| Compound | Space group | System | measured | Theory | Remark | Result |
|---|---|---|---|---|---|---|
| BaLiOH | #129 | - | - | MACE-MPA-0 (machine-learned potential) | - | bulk modulus B0 52 GPa |
| sodium aluminum nickel oxide Na2AlNiO4 | #10 | at 4 GPa | - | DFT-PBEsol | not the ground state | magnetic moment per atom 0.0 μB per atom |
| strontium niobium oxide SrNb2O5 | #65 | - | - | MACE-MPA-0 (machine-learned potential) | - | G_Hill 67.05 GPa; E_Hill 178.4 GPa; highest Gamma-point phonon wavenumber of the calculated cell 582.2 1/cm; polycrystalline Poisson's ratio ν (Hill average) 0.330; longitudinal wave velocity of the polycrystalline aggregate 6.844 km s⁻¹; transverse acoustic velocity vT in polycrystalline form 3.446 km s⁻¹ |
| Mo3NbS3Se5 | #156 | at 1 GPa | - | r2SCAN+D3(BJ) | - | volume per atom 19 Å3/atom |
| SnPb4S2Se3 | #166 | - | - | DFT-HSE06 | - | calculated band gap 0.5 eV |
| TaCo | P4/mmm | on the lattice of TaPd | - | DFT-r2SCAN | - | magnetic moment per atom 0.7 μB per atom |
| KAsHf2O6 | #38 | - | - | DFT-r2SCAN | - | E_f -2.8 eV/atom |
| Rh-Co-Ga compound RhCo4Ga5 | #123 | +1% uniaxial strain along [001], other dimensions held | - | DFT-PBEsol | - | mean nearest-neighbor separation 2.484 Å; shortest Ga nearest-neighbour distance 2.468 Å; distance from gallium to the furthest atom in its first coordination sphere 3.159 Å |
| zinc lead mercury telluride ZnPbHg6Te8 | #6 | - | - | DFT-HSE06 | doubtful | calculated minimum direct band gap 0.713 eV |
| calcium lead tin oxide CaPbSn2O6 | #25 | at 12 GPa | - | HSE06@PBE | - | calculated minimum direct band gap 5.090 eV |
| R-phase BFO | - | -2% biaxial strain in the (11-20) plane | - | DFT-HSE06 | - | electron effective mass 1.69 m₀ |
| Ir7Ge2Si2 | #156 | - | - | DFT (LDA) | - | density of states N(E) averaged over approximately EF ± 0.4 eV 0.573 states/eV per atom |
| barium lithium phosphide BaLiP | #194 | - | - | PET-OMat-S (machine-learned potential) | - | volume per atom 26 Å3/atom |
| Cu2MgSiTe4 | #121 | - | - | DFT (LDA) | doubtful: it includes the strain energy of another functional's geometry | E_f -0.2 eV/atom |
| nickel gallium phosphide NiGa2P3 | #8 | - | - | PBEsol+DMFT | - | largest paramagnetic-state d-shell local moment at long times 0.127 Bohr magnetons; maximum instantaneous local moment of a d shell 1.063 Bohr magnetons; quasiparticle mass enhancement 1/Z 1.166 |
| vanadium molybdenum selenide V2MoSe6 | #2 | C2/m order | - | HSEsol | - | calculated band gap 0.0 eV |
| Ir3Pt2Al5 | P4/mmm | +2% biaxial strain in the (001) plane | - | OFR2 | - | density of states N(E) averaged over approximately EF ± 0.2 eV 0.288 states/eV per atom; direction-averaged in-plane stress σip (positive for tension) 2.300 GPa |
| Al2GaN2As | #156 | - | - | DFT-PBEsol | - | volume per atom 14 Å3/atom |
| W2ZrS5Te | P3m1 | - | - | HSE06+D3(BJ) | - | E_f -1.0 eV/atom |
| ScSCl | #160 | - | - | M06-HF | - | calculated minimum direct band gap 9.322 eV |
| Co-Ga-Al compound CoGaAl | #131 | - | - | MS2 | - | density of states N(E) averaged over approximately EF ± 0.2 eV 0.487 states/eV per atom |
| ZnCd5Se4Te2 | #156 | - | - | PET-OMat-S+D3(BJ) (machine-learned potential) | without LO-TO splitting | highest phonon wavenumber at q = 0 (without LO–TO splitting) 214 1/cm |
| yttrium germanide YGe2 | #191 | - | - | DFT-PBEsol | - | E_f -0.6 eV/atom |
| Al3Ga4NAs6 | #160 | - | - | MACE-MPA-0 (machine-learned potential) | - | volume per atom 22 Å3/atom |
| CdSbSe2Cl | C2/m | - | - | DFT-r2SCAN | - | electron effective mass 0.29 m₀ |
| CaF2-type nickel disilicide | - | - | - | DFT-r2SCAN | - | stiffness matrix element C44 88.42 GPa; polycrystalline Poisson's ratio ν (Hill average) 0.339; longitudinal wave velocity of the polycrystalline aggregate 7.034 km s⁻¹; transverse acoustic velocity vT in polycrystalline form 3.473 km s⁻¹; Debye temperature from elastic wave velocities 493.6 K |
| germanium oxide (GeO2) | #61 | on the lattice of TiO2 | - | TPSS | - | median optical excitation energy 8.322 eV |
| Cu3SbS4 | #38 | Ima2 order | Cu3SbS4 (famatinite, I-42m): band gap 0.74 eV (298 K) | OFR2 | doubtful: a label or description may not fit the structure that was computed | calculated band gap 0.0 eV |
| zinc indium antimonide Zn2InSb2 | #139 | -1.2% biaxial strain in the (110) plane | - | DFT-r2SCAN | - | volume per atom 25 Å3/atom |
| Ce-Y-In compound CeY2In3 | #123 | - | - | PBEsol+U | - | volume per atom 26 Å3/atom |
| Cu3PTe4 | #215 | - | - | MACE-MPA-0 (machine-learned potential) | - | lowest optical phonon frequency at Γ (imaginary shown as negative) 52.43 1/cm |
| PtVS3Se | #156 | spins ferromagnetic | - | r2SCAN+D3(BJ) | - | magnetic moment per atom 0.2 μB per atom |